Computed values

compound & functional & remark & desorption rate constant at 200 °C, log10(k/s⁻¹) & desorption rate constant at 300 °C, log10(k/s⁻¹) & desorption rate constant at 400 °C, log10(k/s⁻¹) \\
\hline
CH$_{3}$Cl adsorbed on Al/Cu-terminated θ-CuAl$_{2}$(101) & detailed balance with unit sticking on optB88-vdW//rev-vdW-DF2 & the same calculation in rev-vdW-DF2 missed its lab check on binding energies & 11.3 & 11.8 & 12.0 \\